Calculated properties

With HSE06 hybrid DFT, we obtain for the Zn_Si–Niᵢ pair in diamond cubic Si (charge 0, spin 1, about C3v symmetry, nucleus: Si with 4 Si at 2.36 to 2.37 Å, 2.97 Å from the atom with the most spin, mean of 3 alike) (remark: the ground state is unsure; the isotropic part lacks core polarization) an isotropic part of the ²⁹Si hyperfine tensor of -10.5 MHz and an anisotropic ²⁹Si hyperfine constant b (A∥ = a + 2b) of -1.00 MHz.